{"compound": "lithium lanthanum vanadium oxide LiLa2VO6", "space_group": "P-1", "method": "r2SCAN + SOC", "valence-band spin-splitting energy [meV]": 0.00, "linear spin-splitting coefficient for holes [eV Å]": 0.00, "energy separation of the spin-split conduction bands [meV]": 0.00, "k-linear conduction-band spin-splitting coefficient [eV Å]": 0.00}
{"compound": "C26H34N4", "space_group": "P-1", "method": "r2SCAN + SOC", "valence-band spin-splitting energy [meV]": 0.00, "linear spin-splitting coefficient for holes [eV Å]": 0.00, "energy separation of the spin-split conduction bands [meV]": 0.00, "k-linear conduction-band spin-splitting coefficient [eV Å]": 0.00}
{"compound": "Ca6Cu3N5", "space_group": "P42mc", "method": "r2SCAN + SOC", "valence-band spin-splitting energy [meV]": 0.00, "energy separation of the spin-split conduction bands [meV]": 0.00}
{"compound": "BaKO4Sb", "space_group": "I4mm", "method": "r2SCAN + SOC", "valence-band spin-splitting energy [meV]": 0.00, "energy separation of the spin-split conduction bands [meV]": 0.00, "k-linear conduction-band spin-splitting coefficient [eV Å]": 0.06}
{"compound": "CuInSSe", "space_group": "Cc", "method": "r2SCAN + SOC", "valence-band spin-splitting energy [meV]": 11, "linear spin-splitting coefficient for holes [eV Å]": 0.57, "energy separation of the spin-split conduction bands [meV]": 6, "k-linear conduction-band spin-splitting coefficient [eV Å]": 0.62}
{"compound": "C6H11NO4", "space_group": "C2", "method": "r2SCAN + SOC", "valence-band spin-splitting energy [meV]": 0.00, "energy separation of the spin-split conduction bands [meV]": 0.00}
{"compound": "cesium silver tantalum sulfide CsAg2TaS4", "space_group": "Ama2", "method": "r2SCAN + SOC", "valence-band spin-splitting energy [meV]": 24, "energy separation of the spin-split conduction bands [meV]": 46, "k-linear conduction-band spin-splitting coefficient [eV Å]": 0.19}
{"compound": "Y2H4Se", "space_group": "R-3m", "method": "r2SCAN + SOC", "valence-band spin-splitting energy [meV]": 0.00, "linear spin-splitting coefficient for holes [eV Å]": 0.00, "energy separation of the spin-split conduction bands [meV]": 0.00, "k-linear conduction-band spin-splitting coefficient [eV Å]": 0.00}
{"compound": "potassium sodium silver phosphide KNaAgP", "space_group": "P21/m", "method": "r2SCAN + SOC", "valence-band spin-splitting energy [meV]": 0.00, "linear spin-splitting coefficient for holes [eV Å]": 0.00, "energy separation of the spin-split conduction bands [meV]": 0.00, "k-linear conduction-band spin-splitting coefficient [eV Å]": 0.00}
{"compound": "As2RaSi", "space_group": "I-42d", "method": "r2SCAN + SOC", "valence-band spin-splitting energy [meV]": 13, "linear spin-splitting coefficient for holes [eV Å]": 0.27, "energy separation of the spin-split conduction bands [meV]": 0.00}
{"compound": "thallium actinium niobium oxide TlAcNb2O7", "space_group": "P4/mmm", "method": "r2SCAN + SOC", "valence-band spin-splitting energy [meV]": 0.00, "linear spin-splitting coefficient for holes [eV Å]": 0.00, "energy separation of the spin-split conduction bands [meV]": 0.00, "k-linear conduction-band spin-splitting coefficient [eV Å]": 0.00}
{"compound": "lithium thallium titanium sulfide Li3TlTiS4", "space_group": "P-43m", "method": "r2SCAN + SOC", "valence-band spin-splitting energy [meV]": 0.00, "energy separation of the spin-split conduction bands [meV]": 150, "k-linear conduction-band spin-splitting coefficient [eV Å]": 0.67}